Calculated properties

a 4H-SiC sample with 10^19.65 aluminum impurity atoms per cubic centimeter, grown at an anion share of 0.8 and a temperature of 1750 °C was studied in HSE06 defect energies in mass action, where its log₁₀(p/cm⁻³) equals 18.48, its log₁₀(compensating charge density/cm⁻³) equals 16.33 and its supersaturation of the dopant equals -0.0274 eV. Within VASP (PBEsol), niobium-doped WS₂ with a dopant concentration of 10^15.6 cm⁻³, grown at 900 °C and anion share 0 is found to have a log₁₀(p/cm⁻³) of 15.58 and a supersaturation of the dopant of -1.47 eV.